Relaxed structures from a DFT study of interstitial H near the interface of Al2O3 on Si(001)

They can include metastable forms and reference structures, such as a clean host or a free molecule. Learned potentials proposed many of the starting structures, and made any amorphous part.

A periodic cell (Al54H5O93Si104, net moment 1 μB), relaxed in HSE06:
256
Lattice="10.8885 0 0 0 10.8885 0 0.0498 0.3116 31.9149" pbc="T T T"
O 1.424 4.223 0.094
O 4.018 7.092 0.137
Si 5.096 5.923 0.54
Si 5.996 10.423 0.512
Si 8.368 2.581 0.557
Si 0.22 5.285 0.55
Si 10.694 0.459 0.686
Si 2.544 3.178 0.733
Si 3.022 8.248 0.738
Si 7.727 8.764 0.675
Si 6.864 1.335 1.849
Si 1.37 6.953 1.83
Si 9.549 4.164 1.902
Si 6.79 6.973 1.863
Si 9.493 9.707 1.897
Si 1.417 1.548 1.997
Si 4.104 4.337 1.992
Si 4.298 9.676 2.015
Si 5.516 2.838 3.163
Si 8.193 5.593 3.186
Si 0.029 8.318 3.189
Si 2.836 0.154 3.259
Si 2.708 5.657 3.325
Si 8.205 0.141 3.361
Si 10.885 2.859 3.352
Si 5.533 8.271 3.392
Si 4.158 1.541 4.615
Si 6.851 4.213 4.565
Si 9.555 6.961 4.579
Si 1.413 9.67 4.573
Si 9.559 1.498 4.707
Si 1.386 4.25 4.662
Si 4.101 6.957 4.693
Si 6.881 9.645 4.72
Si 0.068 0.121 5.986
Si 5.494 0.163 6.004
Si 2.778 2.882 5.985
Si 8.192 2.891 6.001
Si 0.024 5.619 5.987
Si 5.49 5.559 5.967
Si 2.747 8.337 6
Si 8.246 8.287 6.03
Si 1.419 1.5 7.337
Si 6.85 6.921 7.347
Si 6.854 1.519 7.375
Si 4.141 4.229 7.355
Si 9.566 4.246 7.353
Si 1.401 6.967 7.362
Si 4.118 9.686 7.355
Si 9.608 9.662 7.372
Si 2.762 0.148 8.715
Si 8.236 0.146 8.716
Si 0.045 2.861 8.691
Si 5.495 2.884 8.727
Si 2.784 5.6 8.705
Si 8.216 5.59 8.723
Si 0.062 8.317 8.742
Si 5.491 8.306 8.694
Si 1.413 4.224 10.04
Si 4.129 1.507 10.052
Si 9.589 1.509 10.098
Si 6.877 4.23 10.092
Si 4.148 6.953 10.086
Si 9.573 6.961 10.078
Si 1.408 9.688 10.102
Si 6.864 9.66 10.059
Si 5.512 0.165 11.389
Si 2.761 2.852 11.396
Si 0.047 5.577 11.395
Si 5.552 5.615 11.447
Si 2.779 8.324 11.435
Si 8.22 8.316 11.449
Si 0.045 0.145 11.489
Si 8.22 2.861 11.467
Si 4.182 4.18 12.699
Si 1.389 6.94 12.747
Si 4.17 9.71 12.746
Si 1.424 1.527 12.823
Si 6.85 1.477 12.819
Si 9.593 4.246 12.798
Si 6.917 6.962 12.866
Si 9.532 9.682 12.855
Si 2.84 5.562 13.968
Si 2.831 0.16 14.135
Si 5.492 2.858 14.149
Si 10.892 8.258 14.144
Si 5.541 8.416 14.122
Si 0.035 2.885 14.167
Si 8.291 5.568 14.245
Si 8.156 0.151 14.269
Si 4.165 6.957 15.27
Si 1.521 4.256 15.371
Si 1.434 9.649 15.366
Si 6.856 4.176 15.539
Si 4.148 1.52 15.585
Si 9.53 1.585 15.575
Si 9.603 6.956 15.686
Si 6.785 9.679 15.718
Si 5.696 5.869 16.643
Si 2.687 8.132 16.612
Si 10.88 10.917 16.643
Si 0.529 5.837 16.745
Si 2.921 3.051 16.8
Si 7.982 2.708 17.045
Si 7.963 8.088 17.039
Si 5.626 0.431 17.083
O 1.572 7.043 17.172
O 6.851 6.889 17.259
H 0.865 0.923 17.43
O 6.991 1.373 17.514
H 10.07 10.072 17.53
H 4.929 5.336 17.782
O 3.592 8.729 17.796
O 2.17 2.458 18.154
O 0.421 5.067 18.188
O 8.448 8.702 18.444
O 8.307 3.338 18.471
O 5.213 0.372 18.717
Al 1.615 0.874 19.187
Al 1.028 3.652 19.223
O 1.421 10.059 19.234
Al 7.025 0.888 19.412
Al 3.734 8.259 19.447
O 8.78 0.595 19.602
O 0.345 2.054 19.624
O 2.473 4.688 19.606
O 5.43 7.611 19.613
Al 1.144 6.065 19.741
O 5.377 4.712 19.826
O 7.908 5.604 19.859
Al 6.247 6.145 20.047
O 2.233 7.495 19.987
Al 8.625 9.622 19.953
Al 7.655 3.767 20.139
O 10.678 7.217 20.085
O 6.579 2.305 20.301
Al 0.842 8.801 20.334
O 6.901 10.175 20.345
Al 4.439 0.212 20.39
O 2.892 1.064 20.433
Al 9.849 1.591 20.6
Al 3.879 4.436 20.585
O 0.245 4.688 20.552
Al 9.113 6.628 20.695
O 4.276 9.408 20.679
O 10.152 9.619 20.814
Al 6.015 8.713 20.974
O 9.078 3.115 21.15
O 8.069 8.1 21.096
O 4.119 3.03 21.619
O 6.109 6.606 21.793
O 5.214 0.737 21.902
O 10.63 0.928 22.016
Al 2.792 1.895 22.01
O 6.936 4.051 22.044
O 3.404 5.495 22.017
Al 5.845 2.502 22.05
Al 10.437 4.43 22.134
O 1.375 9.211 22.098
O 9.084 5.686 22.224
O 1.522 3.118 22.355
Al 10.643 10.035 22.509
O 6.201 9.135 22.736
Al 4.657 6.461 22.758
O 7.357 1.665 22.891
Al 8.213 8.437 22.892
Al 6.658 10.927 22.885
Al 8.325 3.11 22.956
Al 2.171 4.635 22.978
O 0.718 5.597 23.046
Al 7.228 5.569 23.092
O 9.999 8.302 23.186
O 8.341 10.211 23.243
O 2.17 0.889 23.3
O 3.98 7.959 23.255
O 10.07 3.158 23.428
Al 2.425 8.762 23.393
Al 0.428 1.799 23.492
Al 10.907 6.984 23.941
O 5.295 2.735 23.959
O 5.491 5.563 23.988
O 7.655 7.144 23.956
O 10.736 10.831 24.227
O 7.965 4.345 24.298
Al 4.98 9.178 24.266
O 2.986 4.14 24.439
O 5.729 10.828 24.48
O 1.469 7.834 24.563
Al 4.753 4.201 24.703
O 3.197 9.757 24.699
Al 9.125 10.48 24.825
Al 2.153 0.441 25.06
Al 5.087 1.425 25.076
O 1.055 2.049 25.274
O 10.272 6.141 25.352
Al 8.879 5.059 25.584
Al 7.398 7.679 25.644
O 5.71 8.294 25.64
O 3.454 1.565 25.665
O 8.556 9.042 25.687
Al 2.338 3.134 25.842
O 8.54 0.591 26.184
Al 2.003 8.437 26.186
O 7.736 6.099 26.437
O 1.447 10.222 26.427
O 4.51 4.342 26.479
O 5.877 2.007 26.562
O 1.859 4.88 26.608
O 3.473 7.434 26.75
O 9.873 4.22 26.808
Al 0.282 5.742 26.917
Al 3.418 5.702 27.059
Al 7.355 1.364 27.186
O 0.803 7.518 27.172
Al 8.234 9.758 27.345
Al 5.198 8.114 27.415
O 2.775 2.868 27.709
Al 4.746 2.866 27.684
O 7.258 8.287 27.659
Al 0.424 10.861 27.742
O 9.945 9.728 27.933
Al 9.676 2.98 27.996
O 7.967 2.643 28.177
Al 7.627 6.589 28.162
O 7.062 10.882 28.224
O 10.627 1.524 28.326
O 5.665 6.543 28.256
O 4.702 9.421 28.387
O 9.441 6.896 28.538
Al 10.645 8.14 28.468
O 0.511 5.235 28.68
O 4.45 1.354 28.791
Al 1.914 4.201 28.783
O 3.336 5.272 28.831
Al 2.721 1.549 28.948
O 1.809 10.953 28.936
O 5.62 3.781 28.959
Al 5.467 10.747 29.135
O 7.973 5.227 29.287
Al 5.014 5.402 29.416
Al 7.304 3.639 29.536
Al 9.822 5.415 29.623
O 9.907 3.513 29.68
O 1.659 2.721 29.851
O 0.561 8.617 29.862
Al 10.876 2.091 30.168
Al 1.406 9.958 30.381
O 5.712 10.901 30.856
O 0.415 0.46 31.041
O 5.516 5.576 31.036
O 7.545 3.176 31.164
O 10.296 6.001 31.181
H 8.199 8.695 31.21
O 2.596 9.604 31.526
H 3.378 2.847 31.56
O 9.79 1.999 31.894

A periodic cell (Al54H5O93Si104, charge -1), relaxed in HSE06:
256
Lattice="10.8885 0 0 0 10.8885 0 0.0498 0.3116 31.9149" pbc="T T T"
O 1.407 4.21 0.1
O 4.003 7.08 0.131
Si 0.209 5.28 0.548
Si 5.082 5.914 0.536
Si 5.99 10.419 0.511
Si 8.362 2.574 0.553
Si 10.683 0.455 0.679
Si 2.53 3.169 0.732
Si 3.011 8.239 0.734
Si 7.716 8.758 0.671
Si 6.852 1.334 1.845
Si 1.357 6.948 1.828
Si 9.533 4.162 1.894
Si 6.773 6.968 1.855
Si 9.482 9.703 1.89
Si 1.402 1.541 1.994
Si 4.088 4.332 1.99
Si 4.287 9.671 2.007
Si 2.82 0.145 3.249
Si 5.497 2.832 3.16
Si 8.174 5.588 3.176
Si 0.011 8.312 3.184
Si 10.866 2.855 3.34
Si 2.689 5.65 3.323
Si 8.189 0.136 3.354
Si 5.516 8.265 3.383
Si 4.133 1.534 4.606
Si 6.83 4.214 4.555
Si 9.53 6.958 4.57
Si 1.394 9.668 4.564
Si 9.539 1.5 4.697
Si 1.359 4.244 4.655
Si 4.081 6.956 4.684
Si 6.859 9.641 4.71
Si 0.048 0.125 5.972
Si 5.467 0.155 5.992
Si 2.747 2.871 5.974
Si 8.169 2.893 5.989
Si 5.467 5.559 5.957
Si 10.884 5.613 5.978
Si 2.724 8.334 5.99
Si 8.22 8.283 6.021
Si 1.389 1.498 7.341
Si 4.108 4.225 7.33
Si 9.536 4.246 7.349
Si 6.821 6.921 7.344
Si 1.372 6.964 7.343
Si 4.088 9.683 7.349
Si 9.582 9.67 7.346
Si 6.824 1.521 7.351
Si 2.73 0.138 8.716
Si 8.211 0.156 8.686
Si 5.455 2.878 8.695
Si 10.9 2.863 8.694
Si 2.752 5.592 8.679
Si 8.182 5.588 8.722
Si 0.031 8.323 8.71
Si 5.457 8.305 8.692
Si 4.099 1.511 10.036
Si 1.385 4.235 10.034
Si 6.842 9.681 10.029
Si 9.543 1.51 10.092
Si 6.822 4.217 10.068
Si 4.104 6.937 10.069
Si 9.544 6.984 10.051
Si 1.365 9.671 10.095
Si 5.496 0.179 11.366
Si 2.731 2.852 11.384
Si 0.022 5.616 11.37
Si 5.503 5.597 11.431
Si 2.726 8.287 11.425
Si 8.193 8.344 11.418
Si 10.886 0.135 11.472
Si 8.151 2.858 11.453
Si 4.144 4.168 12.713
Si 9.52 4.301 12.714
Si 4.147 9.684 12.664
Si 1.383 1.516 12.786
Si 6.803 1.478 12.848
Si 1.345 6.931 12.8
Si 6.878 6.977 12.795
Si 9.488 9.69 12.864
Si 10.82 2.917 14.038
Si 2.78 5.499 14.018
Si 2.826 11.001 14.046
Si 5.495 8.388 14.058
Si 5.423 2.843 14.194
Si 8.252 5.642 14.189
Si 10.837 8.284 14.188
Si 8.091 11.009 14.297
Si 4.11 6.97 15.243
Si 1.392 4.172 15.37
Si 1.408 9.693 15.359
Si 9.449 1.651 15.495
Si 6.816 4.265 15.467
Si 4.085 1.422 15.565
Si 9.555 6.97 15.732
Si 6.681 9.63 15.689
Si 0.422 0.622 16.409
Si 2.149 2.268 16.556
Si 5.652 5.909 16.63
Si 2.631 8.13 16.602
H 9.465 4.366 16.837
Si 0.478 5.788 16.78
Si 8.417 3.308 16.88
Si 5.514 0.298 17.127
O 1.526 7.016 17.115
Si 7.883 8.126 17.077
O 6.797 6.887 17.346
O 6.867 1.159 17.409
H 4.867 5.3 17.723
H 0.117 0.299 17.829
O 3.553 8.65 17.793
O 2.221 2.353 18.218
O 0.495 5.046 18.253
O 8.1 3.141 18.508
O 8.329 8.822 18.463
O 4.891 11.04 18.619
Al 7.4 1.527 19.011
Al 1.704 0.849 19.324
Al 1.176 3.612 19.26
O 1.474 10.039 19.307
Al 3.705 8.345 19.479
O 8.79 0.643 19.625
O 2.605 4.683 19.565
O 5.413 7.668 19.617
O 0.404 2.051 19.69
O 5.54 4.708 19.844
O 7.946 5.631 19.83
Al 1.212 6.043 19.768
Al 6.294 6.238 19.978
O 2.243 7.496 20.013
Al 8.505 9.722 20.012
O 10.702 7.171 20.098
Al 7.483 3.869 20.238
O 6.524 2.291 20.302
Al 0.815 8.784 20.358
Al 4.611 11.082 20.368
O 3.01 1.039 20.486
Al 9.885 1.617 20.636
Al 3.988 4.434 20.573
O 0.427 4.631 20.632
Al 9.122 6.664 20.701
O 6.855 10.225 20.713
O 4.276 9.405 20.786
O 10.097 9.602 20.805
O 9.05 3.144 21.112
O 8.05 8.071 21.107
Al 5.979 8.667 21.079
O 4.197 3.072 21.645
O 6.096 6.609 21.766
O 5.1 0.776 22.013
O 10.643 0.9 22.027
O 3.428 5.486 21.998
Al 3.018 1.772 22.09
Al 5.866 2.472 22.085
O 6.943 4.046 22.068
Al 10.438 4.454 22.129
O 1.334 9.18 22.113
O 9.095 5.679 22.202
O 1.676 2.978 22.432
Al 10.594 10.006 22.517
Al 6.701 10.857 22.697
O 7.383 1.631 22.843
Al 4.655 6.465 22.757
O 6.234 9.035 22.848
Al 8.366 3.072 22.936
Al 2.211 4.571 22.943
Al 8.211 8.403 22.905
O 0.75 5.543 23.075
Al 7.242 5.552 23.106
O 9.998 8.242 23.179
O 8.394 10.181 23.206
O 2.24 0.752 23.321
O 3.979 7.96 23.268
Al 0.525 1.779 23.444
O 10.124 3.135 23.368
Al 2.433 8.791 23.391
Al 0.059 6.961 23.937
O 5.351 2.74 23.98
O 5.515 5.564 23.978
O 7.693 7.091 23.977
O 10.743 10.791 24.236
O 8.013 4.313 24.288
Al 5.021 9.162 24.296
O 3.023 4.163 24.451
O 5.776 10.805 24.454
O 1.489 7.828 24.557
Al 4.785 4.202 24.705
O 3.218 9.685 24.801
Al 9.124 10.473 24.81
Al 2.193 0.414 25.085
Al 5.145 1.394 25.054
O 1.103 2.027 25.25
O 10.299 6.134 25.359
O 3.506 1.554 25.649
Al 8.907 5.051 25.578
Al 7.418 7.655 25.648
O 5.735 8.262 25.669
O 8.552 9.033 25.679
Al 2.38 3.113 25.816
O 8.564 0.575 26.192
Al 2.063 8.45 26.155
O 7.756 6.075 26.444
O 1.464 10.228 26.443
O 4.548 4.335 26.484
O 5.908 1.988 26.561
O 1.881 4.851 26.638
O 9.896 4.208 26.805
O 3.506 7.413 26.761
Al 0.308 5.75 26.919
Al 3.446 5.686 27.053
Al 7.378 1.347 27.188
O 0.85 7.521 27.165
Al 8.252 9.744 27.338
Al 5.216 8.091 27.427
O 2.808 2.841 27.688
Al 4.773 2.846 27.669
O 7.292 8.273 27.68
Al 0.431 10.856 27.734
O 9.962 9.715 27.931
Al 9.691 2.973 27.989
O 7.987 2.631 28.178
Al 7.654 6.577 28.164
O 7.082 10.868 28.23
O 10.64 1.517 28.322
O 5.696 6.528 28.271
O 4.723 9.397 28.404
O 9.477 6.878 28.517
Al 10.677 8.131 28.452
Al 1.934 4.19 28.725
O 0.532 5.23 28.683
O 4.471 1.336 28.787
O 3.36 5.252 28.824
Al 2.742 1.536 28.935
O 1.815 10.949 28.942
O 5.641 3.761 28.956
Al 5.486 10.732 29.131
O 7.996 5.219 29.293
Al 5.032 5.38 29.412
Al 7.324 3.63 29.528
Al 9.847 5.407 29.614
O 9.922 3.505 29.677
O 1.678 2.719 29.824
O 0.561 8.608 29.867
Al 10.901 2.087 30.151
Al 1.403 9.953 30.376
O 5.715 10.895 30.855
O 0.414 0.461 31.037
O 5.51 5.558 31.041
O 7.542 3.166 31.159
O 10.294 6 31.178
H 8.186 8.69 31.205
O 2.587 9.603 31.53
H 3.364 2.836 31.56
O 9.782 1.994 31.896

A periodic cell (Al54H4O93Si104), relaxed in r2SCAN:
255
Lattice="10.8885 0 0 0 10.8885 0 0.0498 0.3116 31.9149" pbc="T T T"
O 1.403 4.192 0.042
O 3.985 7.043 0.1
Si 8.336 2.551 0.534
Si 0.203 5.261 0.53
Si 5.075 5.89 0.534
Si 5.97 10.388 0.49
Si 7.688 8.706 0.627
Si 10.657 0.411 0.655
Si 2.517 3.135 0.697
Si 3.004 8.213 0.71
Si 6.832 1.294 1.823
Si 1.347 6.916 1.806
Si 6.759 6.928 1.849
Si 9.455 9.646 1.848
Si 9.524 4.121 1.868
Si 1.382 1.495 1.956
Si 4.068 4.29 1.964
Si 4.275 9.627 1.996
Si 5.462 2.774 3.135
Si 2.785 0.085 3.222
Si 8.149 5.525 3.157
Si 10.866 8.255 3.156
Si 8.161 0.071 3.324
Si 10.839 2.793 3.314
Si 2.662 5.594 3.299
Si 5.488 8.208 3.375
Si 6.8 4.141 4.533
Si 9.503 6.888 4.546
Si 1.361 9.599 4.541
Si 4.101 1.466 4.58
Si 1.333 4.177 4.627
Si 9.512 1.426 4.671
Si 4.053 6.884 4.667
Si 6.835 9.576 4.691
Si 2.708 2.79 5.948
Si 5.429 5.473 5.939
Si 5.426 0.075 5.967
Si 8.127 2.802 5.967
Si 10.846 5.53 5.952
Si 2.681 8.249 5.97
Si 8.183 8.198 5.997
Si 0.008 10.928 5.955
Si 1.355 1.409 7.317
Si 6.78 1.424 7.336
Si 4.069 4.129 7.31
Si 9.499 4.153 7.32
Si 6.785 6.829 7.321
Si 1.329 6.87 7.327
Si 4.053 9.592 7.322
Si 9.542 9.57 7.327
Si 5.399 2.769 8.683
Si 10.85 2.758 8.667
Si 2.7 5.48 8.66
Si 8.138 5.481 8.694
Si 5.412 8.203 8.667
Si 10.866 8.214 8.7
Si 2.691 10.924 8.689
Si 8.154 10.923 8.666
Si 4.05 1.389 10.034
Si 1.332 4.114 10.019
Si 6.781 4.101 10.037
Si 4.058 6.826 10.034
Si 9.487 6.864 10.045
Si 6.791 9.557 10.029
Si 9.493 1.385 10.052
Si 1.325 9.566 10.064
Si 2.649 2.704 11.378
Si 8.093 2.71 11.412
Si 5.45 5.474 11.388
Si 10.848 5.483 11.359
Si 2.679 8.172 11.387
Si 8.126 8.202 11.431
Si 5.446 10.939 11.374
Si 10.828 10.9 11.437
Si 4.099 4.026 12.645
Si 9.463 4.121 12.678
Si 4.082 9.551 12.66
Si 6.775 1.341 12.849
Si 1.285 1.37 12.802
Si 1.294 6.821 12.755
Si 6.795 6.82 12.807
Si 9.45 9.562 12.839
Si 2.736 5.372 13.921
Si 2.715 10.825 14.043
Si 5.357 2.713 14.143
Si 10.713 2.768 14.083
Si 8.172 5.409 14.146
Si 5.409 8.247 14.072
Si 10.795 8.156 14.171
Si 8.105 10.884 14.304
Si 4.009 6.792 15.228
Si 1.37 4.06 15.279
Si 1.329 9.537 15.444
Si 3.997 1.284 15.478
Si 6.747 4.079 15.489
Si 9.416 1.508 15.646
Si 9.473 6.761 15.606
Si 6.689 9.467 15.651
Si 2.142 2.23 16.537
Si 0.423 0.498 16.558
Si 5.544 5.72 16.606
Si 2.574 7.933 16.646
Si 0.368 5.608 16.682
Si 5.49 0.181 16.957
Si 7.842 7.858 16.977
Si 7.687 2.551 17.054
O 6.674 1.279 17.185
O 6.66 6.717 17.394
O 1.43 6.819 17.367
H 4.714 5.055 17.629
O 3.638 8.413 17.716
H 0.173 11.027 17.977
O 0.205 4.836 18.114
O 2.345 2.571 18.159
O 8.534 8.469 18.286
O 4.928 10.77 18.467
O 7.711 3.032 18.622
Al 4.104 9.269 19.149
Al 2.083 1.126 19.27
Al 0.995 3.694 19.27
Al 1.199 6.436 19.271
O 2.271 10.273 19.255
O 8.949 0.465 19.489
O 5.671 8.133 19.581
O 0.57 1.997 19.665
O 2.281 4.925 19.66
O 7.799 5.501 19.727
O 10.336 6.957 19.738
O 5.334 5.035 19.782
Al 9.376 8.581 19.812
Al 6.337 6.544 19.892
Al 7.588 1.375 20.05
Al 6.827 3.933 20.011
O 2.141 7.694 19.962
O 6.012 2.288 20.358
Al 9.422 5.584 20.388
Al 1.518 9.208 20.447
Al 10.044 1.366 20.505
O 3.231 1.485 20.504
O 10.744 4.403 20.513
Al 3.793 4.792 20.589
O 10.663 9.495 20.591
Al 4.881 0.703 20.689
O 4.459 9.833 20.817
O 8.718 2.501 21.011
O 8.064 8.505 21.029
Al 6.216 9.139 20.988
O 6.693 10.929 20.981
O 6.271 6.695 21.703
O 4.094 3.55 21.851
O 6.885 4.108 21.93
O 10.775 0.817 21.984
O 3.445 5.924 21.959
O 9.146 5.375 22.138
Al 3.031 2.074 22.178
O 1.649 9.459 22.216
O 1.602 3.398 22.276
Al 10.816 4.348 22.299
O 4.767 1.197 22.444
Al 5.714 2.766 22.402
Al 10.795 9.989 22.485
Al 8.383 3.158 22.745
Al 4.833 6.7 22.697
Al 8.281 8.552 22.81
O 6.322 9.237 22.834
Al 2.416 4.834 22.939
Al 6.814 11.044 22.937
O 7.253 1.838 23.031
Al 7.344 5.628 22.983
O 0.858 5.72 23.034
O 10.117 8.351 23.067
O 10.114 3.035 23.295
O 8.478 10.319 23.261
O 2.156 1.117 23.379
O 4.136 8.118 23.357
Al 2.606 8.896 23.518
Al 0.413 1.677 23.563
O 5.593 5.734 23.936
Al 0.132 7.08 23.945
O 7.831 7.192 23.864
O 5.398 3.026 24.177
O 8.046 4.385 24.191
Al 5.123 9.332 24.336
O 10.818 10.848 24.259
O 3.065 4.319 24.466
O 1.55 7.971 24.598
O 5.911 10.947 24.592
Al 4.814 4.49 24.821
O 3.342 9.95 24.758
Al 9.201 10.523 24.863
Al 2.252 0.567 25.124
Al 5.169 1.559 25.076
O 10.318 6.204 25.311
O 1.06 2.129 25.364
Al 8.912 5.099 25.514
Al 7.485 7.701 25.552
O 3.522 1.732 25.678
O 5.818 8.343 25.654
O 8.63 9.065 25.698
Al 2.349 3.27 25.846
O 8.618 0.628 26.218
Al 2.048 8.507 26.263
O 7.763 6.139 26.385
O 1.507 10.292 26.443
O 5.915 2.079 26.608
O 4.533 4.496 26.57
O 1.871 4.984 26.579
O 9.892 4.277 26.777
O 3.521 7.517 26.772
Al 0.282 5.791 26.927
Al 3.386 5.8 27.132
Al 7.392 1.405 27.182
O 0.84 7.564 27.19
Al 5.286 8.162 27.423
Al 8.268 9.788 27.367
Al 4.75 2.917 27.688
O 7.31 8.33 27.725
Al 0.446 10.914 27.734
O 2.783 2.958 27.753
Al 9.711 3.028 27.972
O 9.986 9.76 27.954
Al 7.655 6.614 28.134
O 8.004 2.693 28.164
O 7.091 10.926 28.227
O 10.644 1.563 28.324
O 5.702 6.582 28.265
O 4.719 9.472 28.354
O 9.495 6.882 28.466
Al 10.666 8.165 28.482
O 0.536 5.242 28.689
O 4.453 1.391 28.782
Al 1.938 4.231 28.896
O 3.328 5.351 28.901
O 1.824 10.971 28.94
Al 2.727 1.58 28.953
O 5.627 3.815 28.966
Al 5.48 10.793 29.112
O 7.988 5.261 29.276
Al 5.039 5.44 29.419
Al 7.314 3.669 29.518
Al 9.833 5.428 29.612
O 9.915 3.54 29.68
O 1.653 2.716 29.89
O 0.576 8.588 29.897
Al 10.855 2.094 30.169
Al 1.412 9.957 30.37
O 5.687 10.906 30.839
O 0.387 0.435 31.01
O 5.556 5.563 31.04
O 7.524 3.164 31.138
O 10.281 6.022 31.173
H 8.138 8.624 31.157
H 3.385 2.806 31.544
O 2.607 9.601 31.513
O 9.754 1.963 31.864
